Q: What does B3LYP-D4/C-PCM give for Ge(OH)2F–GeH3 in aqueous solution (dash indicates the target bond, before onset of attack)?
A: The Ge–Ge(leaving group) distance is 2.443 Å.

Task: estimate the B3LYP-D4/C-PCM result for the second transition state in the aqueous cleavage of the Ge-Ge bond of Ge(GeH3)2(OH)-GeH3 (a cluster model of germanium) by OH⁻ with N(CH3)4⁺ (3 further explicit waters, etchant at 1 mol/L, its parts already together, direct path with no adduct; at this point: H transfer).
Answer: Ge–Ge(leaving group) distance 4.232 Å and imaginary frequency (absolute value) 1393 cm-1